## orthorhombic copper cadmium gallium sulfide CuCd2GaS4 (Pmn2_1, #31)
DFT (r2SCAN) results
formation energy: -0.74 eV per atom

## Zn3InAlO6 (R3m)
DFT (r2SCAN) results
volume: 11.4 Å³ per atom

## Nb4ZnGaC2 (P-6m2)
DFT (r2SCAN) results
magnetic moment: 0.00 μB per atom

## La24Ti11GeO60 (Pm)
DFT (r2SCAN) results
formation energy: -3.63 eV per atom

## tetragonal Ga2SiTe (I-42d, #122)
DFT (r2SCAN) results
computed band gap: 1.11 eV

## As2SeS2 (P21/c), As on S's site
the study of a defect in HSE06 (with r2SCAN+rVV10's lattice and size correction) results
defect's donor level by HSE06, below the conduction-band bottom: 1.00 eV
defect's acceptor level by HSE06, above the valence-band top: 1.32 eV
defect's deepest level by HSE06, from the nearer band edge: 0.84 eV

## tetragonal Ac-Ir-Ga compound AcIr2Ga2 (P4/nmm, #129)
DFT (r2SCAN) results
magnetic moment: 0.00 μB per atom

## C14 HoOs2, (11-22) slab
DFT (r2SCAN) results
work function: 3.94 eV

## orthorhombic niobium nickel arsenide NbNiAs (Pnma, #62)
DFT (PBEsol) results
shear modulus: 83 GPa
Young's modulus: 220 GPa

## monoclinic Mo-Al compound MoAl2 (C2/c, #15)
DFT (r2SCAN) results
magnetic moment: 0.00 μB per atom

## triclinic strontium chromium zirconium oxide SrCrZr7O16 (P1, #1)
r2SCAN0 results
volume: 12.5 Å³ per atom

## orthorhombic Na2Te2O7 (Imma, #74)
DFT (r2SCAN) results
density: 5.01 g/cm³
energy above competing phases: -51 meV/atom
cohesive energy: 3.80 eV/atom